First-principles data

At the PET-OMat-S (machine-learned potential) level, the Cu₈In(100) surface (space group I4/mmm) (slab thickness = 3.9 Å) shows an E_surf of 1.59 J/m². At the r2SCAN-L level, the (001) surface of ScPtGe (space group Pnma) (14.8 Å film) (remark: doubtful: it includes the strain energy of another functional's geometry) shows an E_surf of 1.65 J/m². At the MS1 level, the SrRuGa(101) surface (space group P4/nmm) (slab thickness = 15.1 Å) (remark: doubtful: it includes the strain energy of another functional's geometry) shows an E_surf of 1.08 J/m². According to BEEF-vdW, the Al₂AsSb(010) surface (space group R3̄m) (slab thickness = 7.6 Å) (remark: doubtful: it includes the strain energy of another functional's geometry) has an E_surf of 0.57 J/m². At the SOGGA level, the (100) surface of Sr2AuCu (space group P21/m) (11.5 Å film) (remark: doubtful: it includes the strain energy of another functional's geometry) shows an E_surf of 0.61 J/m². According to r²SCAN, the (110) surface of TiV4Pt5 (space group P4/mmm) (3.8 Å film) has an E_surf of 2.50 J/m². According to LDA, the SnBiSe₃(010) surface (space group P2₁/m) (slab thickness = 4.0 Å) (remark: doubtful: it includes the strain energy of another functional's geometry) has an E_surf of 0.38 J/m². According to PET-OMAD-S (machine-learned potential), the ZnIn₄P₄S(112̄0) surface (space group R3m) (slab thickness = 4.1 Å) has an E_surf of 0.54 J/m². According to BEEF-vdW, the IrRhZnSi(110) surface (space group F4̄3m) (slab thickness = 4.2 Å) (remark: doubtful: it includes the strain energy of another functional's geometry) has an E_surf of 1.39 J/m². At the PBEsol+D3(BJ) level, the (11-20) surface of Au3Sb2 (space group P-3m1) (9.9 Å film) (remark: doubtful: it includes the strain energy of another functional's geometry) shows an E_surf of 1.29 J/m². At the HSEsol level, the Au₂Ag₃(100) surface (space group Fdd2) (slab thickness = 9.7 Å) (remark: doubtful: it includes the strain energy of another functional's geometry) shows an E_surf of 0.83 J/m². At the LDA level, the Mg₄ZnSe₅(112̄0) surface (space group R3m) (slab thickness = 8.3 Å) (remark: doubtful: it includes the strain energy of another functional's geometry) shows an E_surf of 0.59 J/m². According to GGA-PBEsol, the Rh₈Co(100) surface (space group I4/mmm) (slab thickness = 8.0 Å) (remark: not the ground state) has an E_surf of 2.83 J/m². At the PET-OMat-S (machine-learned potential) level, the Ta₅NbMo₆(001) surface (space group Immm) (slab thickness = 13.5 Å) shows an E_surf of 2.61 J/m². At the EAM (force field) level, the W₂Mo₁₃(100) surface (space group P1̄) (slab thickness = 10.2 Å) shows an E_surf of 2.53 J/m². According to r2SCAN+SOC, the (100) surface of CaPtCuGa2 (space group I-4m2) (4.1 Å film) (remark: doubtful: it includes the strain energy of another functional's geometry) has an E_surf of 1.01 J/m². According to GGA-PBEsol, the CmCl₃(0001) surface (space group P6₃/m) (slab thickness = 6.2 Å) has an E_surf of 0.44 J/m². At the r²SCAN level, the Cu₅GaAl₂(100) surface (space group I4/mmm) (slab thickness = 4.2 Å) shows an E_surf of 1.20 J/m². At the HSE level, the thortveitite-type calcium pyroarsenate(110) surface (slab thickness = 16.6 Å) (remark: doubtful: the cells may differ in a second way, such as a distortion that only some of them made, so their differences needn't come from the stated change) shows an E_surf of 0.51 J/m². According to LDA, the cadmium stannate(100) surface (space group C2/m) (slab thickness = 10.0 Å) has an E_surf of 0.83 J/m². According to LDA, the IrNiSi(100) surface (space group P4/nmm) (slab thickness = 12.2 Å) (remark: doubtful: it includes the strain energy of another functional's geometry) has an E_surf of 2.49 J/m². According to r2SCAN-L, the (110) surface of TiTaIn2 (space group P4/mmm) (6.2 Å film) (remark: doubtful: it includes the strain energy of another functional's geometry) has an E_surf of 1.33 J/m². At the GGA-PBEsol level, the Y₅SiSe₅(010) surface (space group C2/m) (slab thickness = 8.5 Å) shows an E_surf of 0.62 J/m². At the HSEsol level, the (0001) surface of Ca2Mg4Zn (space group R-3m) (22.2 Å film) (remark: doubtful: it includes the strain energy of another functional's geometry) shows an E_surf of 0.66 J/m². At the GGA-PBEsol level, the TiCoGe(101̄0) surface (space group P6₃mc) (slab thickness = 3.4 Å) shows an E_surf of 2.49 J/m². At the CHGNet 0.3.0 (machine-learned potential) level, the Zn₂CdTe₃(100) surface (space group Cmc2₁) (slab thickness = 13.1 Å) shows an E_surf of 0.05 J/m². According to MEAM (force field), the (001) surface of PdNi4 (space group C2/m) (10.6 Å film) has an E_surf of 2.00 J/m². According to GGA-PBEsol, the (100) surface of BaPt4Si4 (space group I4/m) (4.2 Å film) has an E_surf of 1.27 J/m². According to HSE12, the Li₄SrBi₂(101̄0) surface (space group R3̄m) (slab thickness = 6.9 Å) (remark: doubtful: it includes the strain energy of another functional's geometry) has an E_surf of 0.77 J/m². At the GGA-PBEsol level, the (100) surface of CsAlCl4 (space group Pnma) (11.6 Å film) shows an E_surf of 0.08 J/m². According to r²SCAN, the Hf₅MnSb₂(101) surface (space group I4/mcm) (slab thickness = 9.8 Å) (remark: doubtful: it includes the strain energy of another functional's geometry) has an E_surf of 1.70 J/m². At the MACE-MPA-0 (machine-learned potential) level, the osmium disilicide(001) surface (space group Cmce) (slab thickness = 10.3 Å) shows an E_surf of 1.50 J/m².